Within PBE+D3, ordered CsCd0.5Hg0.5F3 (space group Fm-3m, no. 225) (remark: doubtful: it includes the strain energy of another functional's geometry) is found to have a formation energy referenced to the Pm-3m phases of CsHgF3 and CsCdF3 of 1.503 meV/atom.